According to r2SCAN on r2SCAN+rVV10 geometries, an unsupported 10-cation-layer slab model of the rutile (P42/mnm) TiO2 (001) surface (2×2 slab, coverage of 2 NH3 per 84 Å² on each face) (remark: not checked against measurements; these methods wrongly put other TiO2 phases below rutile) has an energy relative to the bulk rutile (P42/mnm) phase and free NH3 at 0 K of 257.8 meV per cation.